According to r2SCAN+SOC, W3VSi2C6 (space group P3m1) has a density of states within about 0.4 eV of the Fermi level of 0.464 states/eV per atom. According to r2SCAN, La<sub>3</sub>SbAs<sub>2</sub> (space group Immm, No. 71) has a density of states within about 0.4 eV of the Fermi level of 0.105 states/eV per atom. At the HISS level, Cu<sub>4</sub>Ni (space group C2/m, No. 12) shows a density of states within about 0.4 eV of the Fermi level of 0.292 states/eV per atom. According to r2SCAN+SOC, Hf3ZrGe4Sb4 (space group I4mm) (at 1 GPa) has a density of states within about 0.4 eV of the Fermi level of 0.326 states/eV per atom. According to HSE06, AlFeReCr (space group Pmmm, No. 47) has a density of states within about 0.4 eV of the Fermi level of 0.369 states/eV per atom. At the PBEsol level, AlGa<sub>7</sub>N<sub>5</sub>As<sub>3</sub> (space group P3m1, No. 156) (biaxially strained by -3% in the (0001) plane) shows a density of states within about 0.4 eV of the Fermi level of 0.113 states/eV per atom, an energy relative to the unstrained cell of 21.33 meV/atom and a mean in-plane stress, positive in tension of -7.952 GPa. At the HISS level, Pb<sub>5</sub>InFe<sub>6</sub> (space group Imm2, No. 44) shows a density of states within about 0.4 eV of the Fermi level of 0.283 states/eV per atom, a spin polarisation near the Fermi level of 9.00 % and a largest spin moment on one atom of 3.082 μB. According to PBEsol, Fe<sub>6</sub>Mo<sub>2</sub>CrSi<sub>3</sub> (space group Immm, No. 71) has a density of states within about 0.4 eV of the Fermi level of 0.912 states/eV per atom, a spin polarisation near the Fermi level of 68.39 % and a largest spin moment on one atom of 1.507 μB. According to PBEsol, SnGe<sub>8</sub>Pb<sub>3</sub> (space group Pmm2, No. 25) (external pressure of 1.5 GPa) has a density of states within about 0.4 eV of the Fermi level of 0.172 states/eV per atom. At the PBEsol level, TaTiMo10 (space group P-1) shows a density of states within about 0.4 eV of the Fermi level of 0.543 states/eV per atom. At the PBEsol level, In<sub>4</sub>AgAu (space group P4/mmm, No. 123) shows a density of states within about 0.4 eV of the Fermi level of 0.334 states/eV per atom. At the PBEsol level, Ni4In7Sn (space group P-43m) (remark: doubtful) shows a density of states within about 0.4 eV of the Fermi level of 0.452 states/eV per atom and an energy of mixing from NiSn2 and NiIn2 in the Fm-3m structure of -4.988 meV/atom. According to HSE06, Sc<sub>4</sub>PAsBiSb (space group P2/m, No. 10) has a density of states within about 0.4 eV of the Fermi level of 0.148 states/eV per atom, a shear modulus (Hill average) of 48.25 GPa, a Young's modulus (Hill average) of 120.9 GPa, a highest zone-centre vibration of the computed cell of 285.6 cm⁻¹, an energy of mixing from Sc4PAsSb2 and Sc4PAsBi2 in the P2/m structure of -1.561 meV/atom and a Poisson's ratio (Hill average) of 0.253. According to LDA, SnGeC4 (space group P3m1) has a density of states within about 0.4 eV of the Fermi level of 0.170 states/eV per atom. According to TM, CoTa<sub>4</sub>Si (space group I422, No. 97) has a density of states within about 0.4 eV of the Fermi level of 0.836 states/eV per atom and an energy of mixing from Ta2Si and Ta2Co in the I4/mcm structure of -33.01 meV/atom. According to rMS-RPBEl, RuW<sub>4</sub>NbC<sub>6</sub> (space group P-6m2, No. 187) has a density of states within about 0.4 eV of the Fermi level of 0.316 states/eV per atom. According to r2SCAN+rVV10, Mo2SSe3 (space group P-3m1) (on the lattice of Ti2SSe3) has a density of states within about 0.4 eV of the Fermi level of 0.647 states/eV per atom. According to AM05, Au<sub>3</sub>AgCa<sub>8</sub> (space group P422, No. 89) (remark: doubtful) has a density of states within about 0.4 eV of the Fermi level of 0.734 states/eV per atom. At the r2SCAN level, Cu<sub>2</sub>ZrSc<sub>3</sub> (space group P4/mmm, No. 123) shows a density of states within about 0.4 eV of the Fermi level of 0.915 states/eV per atom and a highest zone-centre vibration of the computed cell of 243.5 cm⁻¹. According to OFR2, TiMo2 (space group Fd-3m) has a density of states within about 0.4 eV of the Fermi level of 0.661 states/eV per atom. According to HSE12s, TiMoZrTe<sub>6</sub> (space group R3, No. 146) has a density of states within about 0.4 eV of the Fermi level of 0.249 states/eV per atom, a spin polarisation near the Fermi level of 39.49 % and a largest spin moment on one atom of 2.274 μB. According to LDA, Zr<sub>4</sub>TeSe<sub>7</sub> (space group P3m1, No. 156) has a density of states within about 0.4 eV of the Fermi level of 0.171 states/eV per atom. At the optB88-vdW level, Al<sub>9</sub>WTa<sub>2</sub> (space group Fmmm, No. 69) shows a density of states within about 0.4 eV of the Fermi level of 0.339 states/eV per atom. At the WC level, Be<sub>3</sub>Fe (space group P4/mmm, No. 123) (remark: not the ground state) shows a density of states within about 0.4 eV of the Fermi level of 0.520 states/eV per atom and a largest spin moment on one atom of 1.007 μB.